r2SCAN meta-GGA predicts that interstitial H in HfO2 (Pca21) (net spin 0 μB at charge +1 and 1 μB at charge 0) (remark: one charge is never the lowest (negative U); from an extrapolated curve; such barriers missed their lab check, and real ones can be far lower) has a classical capture barrier from the configuration-coordinate curves (electron capture at charge +1) of 0.19 eV, a Marcus capture barrier (electron capture at charge +1) of 0.22 eV, a classical capture barrier from the configuration-coordinate curves (hole capture at charge 0) of 1.11 eV and a Marcus capture barrier (hole capture at charge 0) of 1.67 eV.